Calculated properties

DFT-PBEsol predicts that the (10-10) surface of wurtzite SiGe (P63mc) (10.1 Å film, hydrogen-capped) has a calculated Eg of 0.73 eV. Experimentally, Si0.5Ge0.5 (alloy, amorphous) has an optical gap of 1.45 eV (film, hydrogenated a-Si,Ge:H, about 50 at.% Ge, glow discharge, Tauc plot).